Computed values

amorphous Bi46W40Te14 oxide by r²SCAN+rVV10 (remark: a learned potential made the glass; this method failed its lab check; its conductivities tend to be low) → Allen-Feldman thermal conductivity (600 K) 0.486 W/(m K)
amorphous Si75Ba25 oxynitride with 51% N by r²SCAN+rVV10 (remark: a learned potential made the glass; this method failed its lab check; its conductivities tend to be low) → Allen-Feldman thermal conductivity (100 K) 0.308 W/(m K), Allen-Feldman thermal conductivity (150 K) 0.445 W/(m K), Allen-Feldman thermal conductivity (200 K) 0.547 W/(m K), Allen-Feldman thermal conductivity (250 K) 0.623 W/(m K), Allen-Feldman thermal conductivity (400 K) 0.758 W/(m K), Allen-Feldman thermal conductivity (500 K) 0.807 W/(m K)